Simulation summary

Formula	Method	Remark	n-type Schottky barrier height [eV]	p-type Schottky barrier height [eV]
ZnTe(110) contacted by NbPt₂	r²SCAN with HSE06 band edges	this method failed its lab check	1.11	0.85